Y<sub>2</sub>TiIr<sub>2</sub> (C2/c, #15); DFT-r2SCAN; average Bader charge of Y: 1.64 e; average Bader charge of Ti: 1.05 e; average Bader charge of Ir: -2.17 e
Li<sub>3</sub>Cr<sub>2</sub>TiSe<sub>6</sub> (C2/m, #12); DFT-r2SCAN; average Bader charge of Li: 0.90 e; average Bader charge of Cr: 1.29 e; average Bader charge of Ti: 1.64 e; average Bader charge of Se: -1.15 e